{"formula": "TaNbS4 (tantalum niobium sulfide)", "sg": "P-3m1", "case": "+2% biaxial strain in the (0001) plane", "xc": "r²SCAN+D3(BJ)", "N(E) within ~0.4 eV of E_F [states/eV per atom]": 0.681, "elastic strain energy [meV atom⁻¹]": 12.93, "average in-plane stress (tensile positive) [GPa]": 5.010}